In$_2$GaTe$_2$Se(100) surface [No. 44], film thickness 4.2 Å by DFT-PBEsol (remark: doubtful) => density of states within about 0.2 eV of the Fermi energy 0.437 states/eV per atom
MgCdSSe [No. 26] by SCAN+rVV10 => calculated maximum gap around the Fermi energy 2.273 eV, calculated energy gap between occupied and unoccupied states 2.273 eV
W2SeTe3 [P2/m], sheet, 1 layer by hybrid DFT (HSE06) => calculated E$_g$ 1.59 eV
Cs$_3$K$_2$AgSb$_2$ [No. 166] by DFT-PBEsol (remark: without LO-TO splitting) => maximum zone-center phonon frequency (no LO-TO splitting) 183 cm-1
Sn$_2$GeSi$_9$ [No. 1], neutral Ge antisite on the Si site (site 6 of 9), 24-atom host supercell by DD-RSH-CAM => calculated maximum gap around the Fermi energy 0.615 eV, calculated energy gap between occupied and unoccupied states 0.615 eV
Sc$_2$Ti$_2$Ge$_2$N [No. 139] by PET-MAD-S 1.6 (machine-learned potential) => formation energy -1.23 eV per atom
Sr$_2$MoO$_5$ [No. 12], Y substitutional on Sr (6-fold site), on 1 of 8 sublattice sites by hybrid DFT (HSE06) => substitutional energy -1.09 eV
Sc3SiN, (100) film, about 9 Å thick (on the ordered crystal's own axes), with In for the outermost Sc by DFT (r2SCAN) => work function φ 3.88 eV